[CCSD(T)//ωB97X-D3(BJ)] gaseous Si(NMe2), name: (dimethylamido)silicon (remark: not checked against measurements): vertical ionization potential = 6.48 eV, adiabatic IE = 6.40 eV
[B2GP-PLYP-D3(BJ)//ωB97X-D3(BJ)] gaseous GeH(OMe)2, name: hydridodimethoxogermanium (remark: not checked against measurements): vertical ionization potential = 8.07 eV, adiabatic IE = 6.95 eV, electron affinity (vertical) = 1.11 eV, adiabatic electron affinity = 2.04 eV, anion VDE = 2.70 eV
[ωB97M-V//ωB97X-D3(BJ)] gaseous ReOF4, name: tetrafluorooxorhenium (remark: not checked against measurements): vertical ionization potential = 11.07 eV, adiabatic IE = 10.65 eV, electron affinity (vertical) = 2.52 eV, adiabatic electron affinity = 2.94 eV, anion VDE = 3.47 eV
[B2GP-PLYP-D3(BJ)//ωB97X-D3(BJ)] gaseous OsCp, name: (cyclopentadienyl)osmium (remark: a structure keeps a stray imaginary mode): vertical ionization potential = 6.05 eV
[r²SCAN-D4//ωB97X-D3(BJ)] gaseous PO(OH)2, name: dihydroxooxophosphorus (remark: not checked against measurements): vertical ionization potential = 9.49 eV, adiabatic IE = 8.18 eV, electron affinity (vertical) = 1.09 eV, adiabatic electron affinity = 2.11 eV, anion VDE = 2.96 eV
[B2GP-PLYP-D3(BJ)//ωB97X-D3(BJ)] gaseous RhCp(PH3), name: (cyclopentadienyl)(phosphine)rhodium (remark: not checked against measurements; a ground state's spin is unsure): vertical ionization potential = 6.35 eV, adiabatic IE = 5.99 eV, electron affinity (vertical) = 0.92 eV, adiabatic electron affinity = 1.19 eV
[r²SCAN-D4//ωB97X-D3(BJ)] gaseous Si(nBu)F2, name: butyldifluorosilicon (remark: not checked against measurements): vertical ionization potential = 8.43 eV, adiabatic IE = 7.00 eV, electron affinity (vertical) = 0.72 eV, anion VDE = 1.99 eV
[ωB97M-V//ωB97X-D3(BJ)] gaseous Ta(CF3)F4, name: tetrafluoro(trifluoromethyl)tantalum (remark: not checked against measurements): vertical ionization potential = 12.08 eV, adiabatic IE = 9.88 eV, electron affinity (vertical) = 0.82 eV, adiabatic electron affinity = 1.85 eV, anion VDE = 3.16 eV
[r²SCAN-D4//ωB97X-D3(BJ)] gaseous Hf(NEtMe)2, name: bis(ethylmethylamido)hafnium (remark: not checked against measurements): vertical ionization potential = 5.66 eV, adiabatic ionization energy (AIE) including structural rearrangement of the cation = 4.83 eV
[PBE0-D3(BJ)//ωB97X-D3(BJ)] gaseous Ta(NtBu)Br3, name: tribromo(tert-butylimido)tantalum (remark: not checked against measurements): vertical ionization potential = 9.16 eV, adiabatic IE = 8.78 eV, electron affinity (vertical) = 1.01 eV, adiabatic electron affinity = 1.32 eV, anion VDE = 1.79 eV
[ωB97M-V//ωB97X-D3(BJ)] gaseous BCl, name: boron monochloride: vertical ionization potential = 10.15 eV, adiabatic IE = 9.94 eV
[PBE0-D3(BJ)//ωB97X-D3(BJ)] gaseous GeF(NH2)2, name: diamidofluorogermanium (remark: not checked against measurements): vertical ionization potential = 8.59 eV, adiabatic IE = 7.12 eV, electron affinity (vertical) = 1.27 eV, adiabatic electron affinity = 2.02 eV, anion VDE = 2.87 eV
[B2GP-PLYP-D3(BJ)//ωB97X-D3(BJ)] gaseous InCl(PH3), name: chloro(phosphine)indium (remark: not checked against measurements): vertical ionization potential = 8.91 eV, adiabatic IE = 8.29 eV, electron affinity (vertical) = 0.21 eV, adiabatic electron affinity = 0.33 eV, anion VDE = 0.42 eV
[ωB97M-V//ωB97X-D3(BJ)] gaseous IrMe2, name: dimethyliridium (remark: not checked against measurements): vertical ionization potential = 7.96 eV, adiabatic IE = 7.90 eV, electron affinity (vertical) = 0.78 eV
[ωB97M-V//ωB97X-D3(BJ)] gaseous Ta(NtBu), name: (tert-butylimido)tantalum (remark: not checked against measurements; spin-contaminated): vertical ionization potential = 6.89 eV
[r²SCAN-D4//ωB97X-D3(BJ)] gaseous IrCp(C2H4)(CO), name: carbonyl(cyclopentadienyl)(ethylene)iridium (remark: not checked against measurements): vertical ionization potential = 7.49 eV, adiabatic IE = 7.22 eV
[PBE0-D3(BJ)//ωB97X-D3(BJ)] gaseous Se(OH)(OMe), name: hydroxo(methoxo)selenium (remark: not checked against measurements): vertical ionization potential = 8.82 eV, adiabatic IE = 8.36 eV, adiabatic electron affinity = 0.80 eV, anion VDE = 2.61 eV
[r²SCAN-D4//ωB97X-D3(BJ)] gaseous Ru(NH2)3, name: triamidoruthenium (remark: not checked against measurements): vertical ionization potential = 7.58 eV, electron affinity (vertical) = 0.52 eV, adiabatic electron affinity = 0.61 eV, anion VDE = 0.53 eV
[CCSD(T)//ωB97X-D3(BJ)] gaseous TaCl3I, name: trichloroiodotantalum (remark: not checked against measurements): vertical ionization potential = 7.19 eV, adiabatic IE = 6.97 eV, adiabatic electron affinity = 2.01 eV
[CCSD(T)//ωB97X-D3(BJ)] gaseous BF3(NH3), name: amminetrifluoroboron (remark: not checked against measurements): vertical ionization potential = 13.70 eV, adiabatic ionisation potential (AIP) for forming the cation as weakly bound fragments = 10.63 eV
[ωB97M-V//ωB97X-D3(BJ)] gaseous MgCp(SMe), name: (cyclopentadienyl)(methanethiolato)magnesium (remark: not checked against measurements): vertical ionization potential = 8.29 eV, adiabatic IE = 8.07 eV, adiabatic electron affinity = 0.17 eV, anion VDE = 0.88 eV
[ωB97M-V//ωB97X-D3(BJ)] gaseous Si(nPr)Cl2, name: dichloro(propyl)silicon (remark: not checked against measurements): vertical ionization potential = 8.10 eV, adiabatic IE = 6.87 eV, electron affinity (vertical) = 1.36 eV, anion VDE = 2.98 eV
[PBE0-D3(BJ)//ωB97X-D3(BJ)] gaseous MnCl(CO)4, name: tetracarbonylchloromanganese (remark: not checked against measurements; the double hybrid and the other functionals disagree): vertical ionization potential = 8.90 eV
[ωB97M-V//ωB97X-D3(BJ)] gaseous LaHEt2, name: diethylhydridolanthanum (remark: not checked against measurements): vertical ionization potential = 7.88 eV, adiabatic ionization energy (AIE) including structural rearrangement of the cation = 6.92 eV, electron affinity (vertical) = 0.06 eV, adiabatic electron affinity = 0.31 eV, anion VDE = 0.51 eV
[B2GP-PLYP-D3(BJ)//ωB97X-D3(BJ)] gaseous IrCp(CO)(PF3), name: carbonyl(cyclopentadienyl)(trifluorophosphine)iridium (remark: not checked against measurements): vertical ionization potential = 7.84 eV, adiabatic IE = 7.52 eV, adiabatic electron affinity = 0.48 eV, anion VDE = 1.57 eV
[PBE0-D3(BJ)//ωB97X-D3(BJ)] gaseous HfCl(OH), name: chloro(hydroxo)hafnium (remark: not checked against measurements; the spin-orbit correction may lower a closed shell slightly too much): vertical ionization potential = 7.45 eV, adiabatic IE = 6.84 eV, electron affinity (vertical) = 0.76 eV, adiabatic electron affinity = 0.84 eV
[ωB97M-V//ωB97X-D3(BJ)] gaseous HfCp2Cl2, name: dichlorobis(cyclopentadienyl)hafnium (remark: not checked against measurements): vertical ionization potential = 8.74 eV, adiabatic IE = 8.43 eV, electron affinity (vertical) = 0.13 eV, adiabatic electron affinity = 0.59 eV, anion VDE = 0.90 eV
[B2GP-PLYP-D3(BJ)//ωB97X-D3(BJ)] gaseous TeI4, name: tellurium tetraiodide (remark: not checked against measurements): vertical ionization potential = 8.34 eV, adiabatic ionization energy (AIE) including structural rearrangement of the cation = 7.96 eV, adiabatic electron affinity = 3.60 eV
[r²SCAN-D4//ωB97X-D3(BJ)] gaseous Zr(NHMe)(OMe)3, name: trimethoxo(methylamido)zirconium (remark: not checked against measurements): vertical ionization potential = 7.75 eV, adiabatic IE = 7.28 eV
[PBE0-D3(BJ)//ωB97X-D3(BJ)] gaseous ZnBr2, name: zinc dibromide: vertical ionization potential = 10.41 eV
[PBE0-D3(BJ)//ωB97X-D3(BJ)] gaseous OsO4, name: osmium tetroxide: vertical ionization potential = 12.64 eV
[ωB97M-V//ωB97X-D3(BJ)] gaseous SiMe(CF3), name: methyl(trifluoromethyl)silicon (remark: not checked against measurements): vertical ionization potential = 9.37 eV, adiabatic IE = 8.88 eV, electron affinity (vertical) = 1.06 eV, anion VDE = 1.37 eV